r²SCAN+rVV10 predicts that Bi2SSe2 (R3m) has a hole mass (harmonic mean over directions) of 0.499 m_e. LDA predicts that AlIn3Se4 (Cm) has a hole mass (harmonic mean over directions) of 0.156 m_e. HSE06 predicts that CdZn3STe3 (Amm2) has a hole mass (harmonic mean over directions) of 0.257 m_e. PBEsol predicts that BaBi2B2O7 (R32) has a hole mass (harmonic mean over directions) of 1.282 m_e and a highest zone-centre vibration of the computed cell of 899.3 cm⁻¹. WC gives Tl2TeCl2Br4 (C2/m) a hole mass (harmonic mean over directions) of 2.530 m_e. BLYP gives calcium aluminum oxide (CaAl2O4) (P21/m) a hole mass (harmonic mean over directions) of 1.153 m_e. r2SCAN predicts that Cd3Zn2Se3S2 (Cm) has a hole mass (harmonic mean over directions) of 0.350 m_e. PBEsol predicts that HgZn4S4Se (Imm2) has a hole mass (harmonic mean over directions) of 0.290 m_e, a shear modulus (Hill average) of 27.68 GPa, a Young's modulus (Hill average) of 73.57 GPa, a Poisson's ratio (Hill average) of 0.329 and a longitudinal speed of sound in a polycrystal of 4.530 km/s. TASK gives MgLi2SiSe3S (Cm) (remark: doubtful) a hole mass (harmonic mean over directions) of 1.144 m_e. LDA gives BeZn4Se3Te2 (Imm2) a hole mass (harmonic mean over directions) of 0.219 m_e. PBEsol predicts that Zr2Pd2AlSb (I-42d) has a hole mass (harmonic mean over directions) of 0.549 m_e, a shear modulus (Hill average) of 59.28 GPa, a Young's modulus (Hill average) of 154.6 GPa, an elastic constant C11 of 198.8 GPa and an elastic constant C12 of 99.06 GPa. PBEsol predicts that magnesium zinc selenide (MgZn2Se3) (I-4m2) has a hole mass (harmonic mean over directions) of 0.302 m_e, a shear modulus (Hill average) of 22.36 GPa, a Young's modulus (Hill average) of 59.49 GPa, an elastic constant C11 of 96.74 GPa and an elastic constant C12 of 29.04 GPa. r²SCAN+D3(BJ)-ATM predicts that cadmium mercury zinc sulfide (Cd2HgZn2S5) (Cm) has a hole mass (harmonic mean over directions) of 0.352 m_e. r2SCAN gives AuPO4 (C2/c) (remark: doubtful) a hole mass (harmonic mean over directions) of 2.313 m_e. LDA gives an atomically thin sheet of Hf3S5Te (P31m) (4 ML) a hole mass (harmonic mean over directions) of 0.221 m_e. HLE16 predicts that HfSi2C3 (Imm2) has a hole mass (harmonic mean over directions) of 0.894 m_e.